{"formula": "amorphous Ga-Zn-O with Ga:Zn = 2:1", "case": "O atom (bonded to 3 Ga; 3.48 Å from the defect) at an O vacancy (charge +2; the missing O was bonded to 2 Ga and 1 Zn; nearest metals Ga at 2.0 Å, Ga at 2.3 Å, Zn at 2.5 Å, Ga at 3.1 Å and Ga at 3.4 Å)", "xc": "r²SCAN", "remark": "not checked against measurements; a learned potential made the glass; includes a lasting rearrangement of the glass; without the cell's charged background, about 0.2 eV higher per unit of positive charge; with the core hole its sign may differ", "initial-state chemical shift of the O 1s binding energy from its mean in the defect-free film [eV]": 0.87, "ΔE_B(O 1s, initial state) with respect to the same site in the defect-free cell [eV]": -0.04}
{"formula": "amorphous Ga-Zn-O with Ga:Zn = 1:1", "case": "O atom (bonded to 2 Ga and 1 Zn; 2.97 Å from the defect) at an O vacancy holding one H (charge -1; as H on metal; the missing O was bonded to 2 Ga and 1 Zn; nearest metals Zn at 1.7 Å, Ga at 1.9 Å, Zn at 2.5 Å, Zn at 3.0 Å and Ga at 3.1 Å)", "xc": "r²SCAN", "remark": "not checked against measurements; a learned potential made the glass; metals trap two of the electrons; includes a lasting rearrangement of the glass; without the cell's charged background, about 0.2 eV higher per unit of positive charge; with the core hole its sign may differ", "initial-state chemical shift of the O 1s binding energy from its mean in the defect-free film [eV]": 0.00, "ΔE_B(O 1s, initial state) with respect to the same site in the defect-free cell [eV]": -0.07}